{"compound": "Mo2F5", "space_group": "C2/c, monoclinic", "method": "DFT (LDA)", "average distance from the Mo site to the atoms in its nearest-neighbour shell [Å]": 2.031}